Simulation summary

DFT-LDA gives a Ge-on-In substitution in In2Ti5N3 (R-3m, no. 166) (site fraction 1/8) (remark: doubtful: it includes the strain energy of another functional's geometry) a substitution energy of -0.16 eV.

r2SCAN+rVV10 predicts that an Os-on-Fe substitution (site 1 of 5) in Fe11Si (C2/m, no. 12) (site fraction 1/33) has a substitution energy of 0.64 eV.

DFT-LDA predicts that a Te-on-P substitution in NiIrCaP2 (I-4m2, no. 119) (site fraction 1/10) (remark: doubtful: it includes the strain energy of another functional's geometry) has a substitution energy of 1.95 eV.

r2SCAN+D3(BJ) predicts that a P-on-S substitution (site 4 of 7) in W3NbS7Te (P3m1, no. 156) (site fraction 1/21) has a substitution energy of 1.71 eV.

DFT (r2SCAN) gives a Na-on-Ca substitution in PtCuCaGe2 (I-4m2, no. 119) (site fraction 1/5) a substitution energy of 1.68 eV.

DFT (r2SCAN) gives a vanadium-on-Ge substitution in GeAs2Te4 (R-3m, no. 166) (site fraction 1/4) (remark: doubtful: it includes the strain energy of another functional's geometry) a substitution energy of -1.01 eV.

MACE-MPA-0 (machine-learned potential) predicts that a Se-on-O substitution (site 1 of 3) in HfAsO4F (C2/m, no. 12) (site fraction 1/16) has a substitution energy of 3.23 eV.

hybrid DFT (HSE06) predicts that a vanadium-on-Ta substitution (site 1 of 2) in NbTaAsP (Pc, no. 7) (site fraction 1/8) (remark: doubtful: it includes the strain energy of another functional's geometry) has a substitution energy of 0.60 eV.

AM05 gives a Tl-on-In substitution (site 1 of 2) in In2ZnCu2S5 (P1, no. 1) (site fraction 1/8) (remark: doubtful: it includes the strain energy of another functional's geometry) a substitution energy of 1.07 eV.

SevenNet-l3i5 (machine-learned potential) gives an Al-on-Fe substitution in L10 FeNi (site fraction 1/16) a substitution energy of -0.91 eV.

DFT (PBEsol) predicts that a S-on-Te substitution (next to 3 Sb) in a sheet of ScSbSe2Te (site fraction 1/6) has a substitution energy of -0.34 eV.

hybrid DFT (HSE06) gives a Bi-on-Ba substitution (site 1 of 2) in TiBaO3 (C2221, no. 20) (site fraction 1/6) a substitution energy of 6.03 eV.

DFT (r2SCAN) gives a vanadium-on-W substitution (site 2 of 2) in Mo4W3Ta (Pmmm, no. 47) (site fraction 1/12) a substitution energy of -0.26 eV.

PET-MAD-S 1.6 (machine-learned potential) gives a Hf-on-Ta substitution (site 2 of 2) in ordered Ta0.625Nb0.375C (P4/mmm, no. 123) (site fraction 1/10) a substitution energy of -0.88 eV.

hybrid DFT (HSE06) predicts that an O-on-C substitution in rock-salt ThC (Fm-3m, no. 225) (site fraction 1/16) (remark: doubtful) has a substitution energy of -6.02 eV.

MACE-MPA-0 (machine-learned potential) predicts that a Na-on-Cu substitution (site 2 of 2) in kesterite-type ZnCu2GeTe4 (site fraction 1/8) has a substitution energy of -0.80 eV.